With r²SCAN+rVV10, we obtain for tetragonal (P42/nmc) HfO2 with Ti on 6.25% of the cation sites (clamped to the polar phase's (111) plane at 0% biaxial strain, in its own lowest orientation, one quasi-random Hf30Ti2O64 cell) (remark: the tetragonal cell is distorted, and is tetragonal only on average) a mean Born effective charge of Ti of 5.09 e, a mean Born effective charge of Hf of 5.25 e and a mean Born effective charge of O of -2.62 e. With HSE06 on r²SCAN geometries, we obtain for an O atom (of a hydroxyl; neighbours In at 2.09 Å (which has 6 O), In at 2.15 Å (6 O); H at 1.002 Å; 1.0 Å from the defect) at interstitial H (charge +1; as a hydroxyl; nearest metals In at 2.5 Å, In at 2.5 Å, In at 3.0 Å, In at 3.0 Å and In at 3.0 Å) in a-InGaZnO (In:Ga:Zn = 5:1:3) (remark: such values missed their lab check; a learned potential made the glass) a quadrupole coupling C_Q of ¹⁷O of 5.54 MHz and a field-gradient asymmetry η of 0.55. Calculations on antipolar orthorhombic (Pbca) ZrO2 with Sr on 6.25% of the cation sites and compensating vacancies on 3.12% of the O sites, with the dopants filling adjacent cation planes in turn, normal to the polar phase's c axis (stress-free, Zr30Sr2O62 cell) with r²SCAN+rVV10 yield an effective coordination number of Sr of 6.4, a mean bond length of Sr of 2.458 Å, an effective coordination number of Zr of 6.6, a mean bond length of Zr of 2.142 Å, an effective coordination number of O of 3.3 and a mean bond length of O of 2.145 Å. With PBEsol with spin–orbit coupling + Landauer transport, we obtain for the fcc Cu(111) / fluorite PtAl2(110) junction (stack order bottom → top, 14:3 coincidence-lattice match, strained by at most 2.4%, twist angle 4° between consecutive crystals' close-packed rows) (remark: the same calculation in r2SCAN missed its lab check on sharp joins of pure metals; an idealized interface) a specific resistance of 0.475 fΩ m², a mean electron reflection probability (incident from the lower Cu) of 41.2 %, a mean electron reflection probability (incident from the upper PtAl2) of 21.4 % and a Landauer conductance per area of 0.6582 ×10¹⁵ S/m².